crystal, system, method, remark, "Cu 2p3/2 BE (vs. E_F, one-point calibration to experiment) [eV]", Cu 2p3/2 relative binding energy (substrate line set to zero) [eV]
Cu(100) (clean surface), "surface Cu atom (bonded to 8 Cu, and to Si of the adsorbate; level with the adsorbate-free surface's top heavy atom) beside reacted SiH3(NiPr2) (split into C6H16NSi (on Cu) and H (on Cu)), adsorbed at an areal density of 0.99/nm²", PBEsol ΔSCF on r²SCAN+rVV10 geometries, "its lab check passed, but had no case like this; other products may be lower", 932.82, 0.01